crystal  space group  functional  ρ$_{calc}$ [g/cm^3]  E$_{coh}$ [eV/atom]  experiment
wurtzite InN  P63mc  r2SCAN  6.86  3.69  density = 6.88 g/cm³ (hexagonal, 298 K), cohesive energy = 3.86 eV per atom (heats of formation)